[HSEsol] Ti2Ru3Ir3Al4 [Imm2], neutral Al-on-Ru antisite (site 2 of 3), 24-atom cell: density of states within about 0.4 eV of the Fermi level = 0.150 states/eV per atom
[r2SCAN+D4] InZnAu₄Sr [#119]: density of states within about 0.4 eV of the Fermi level = 0.310 states/eV per atom
[BLYP] β-W-type InNb₃, titanium dopant on a niobium site (Ti_Nb), 1 of 24 replaced (remark: doubtful: the cells may differ in a second way, such as a distortion that only some of them made, so their differences needn't come from the stated change): density of states within about 0.4 eV of the Fermi level = 1.271 states/eV per atom
[SOGGA] Ga₆CoBa [#123], zinc dopant on a gallium site (Zn_Ga) (next to 5 Ga), 8.33% Zn doping: density of states within about 0.4 eV of the Fermi level = 0.537 states/eV per atom
[WC] AuPd₃Ca₂Si₄ [#115]: density of states within about 0.4 eV of the Fermi level = 0.466 states/eV per atom
[HSE06] CoHf₃Si₃ [#12], antimony dopant on a silicon site (Sb_Si) (next to 3 Co, 5 Hf and 1 Si), 8.33% Sb doping (remark: doubtful: the average over energy may be far from the value at the Fermi level itself, and can even change the other way): density of states within about 0.4 eV of the Fermi level = 0.369 states/eV per atom
[r2SCAN] Ru2Co3Ni5 [P3m1], Ir substituting for Co (site 2 of 3), 8.33% Ir: density of states within about 0.4 eV of the Fermi level = 1.120 states/eV per atom, spin polarisation near the Fermi level = -38.02 %, net spin moment of the cell = 32.69 μB, largest spin moment on one atom = 1.964 μB
[OFR2] In₈RhLa₂ [#65], lead dopant on an indium site (Pb_In) (site 1 of 3), 1 of 24 replaced: density of states within about 0.4 eV of the Fermi level = 0.410 states/eV per atom
[PBEsol] Rh [#225]: density of states within about 0.4 eV of the Fermi level = 1.381 states/eV per atom
[LDA] Ga2Sn2Bi [I4/mmm], neutral Ga interstitial, 25-atom cell: density of states within about 0.4 eV of the Fermi level = 0.465 states/eV per atom
[MS0] Zr₃Co₂Si₄ [#12]: density of states within about 0.4 eV of the Fermi level = 0.558 states/eV per atom
[PBEsol] GaTi₂N [#194], ruthenium dopant on a gallium site (Ru_Ga), 1 of 8 replaced: density of states within about 0.4 eV of the Fermi level = 0.448 states/eV per atom